r2SCAN+rVV10 run on La2O3(0001) (hexagonal, hydroxylated, 10.0 OH/nm²), surface O atom (bonded to 5 La; 3.2 Å below the surface's top heavy atom; one of 4 alike) (remark: one of several forms of this termination; the surface is metastable, as it has a lower form) finished: min. O-La bond distance = 2.38 angstrom, longest O–La bond length = 3.06 angstrom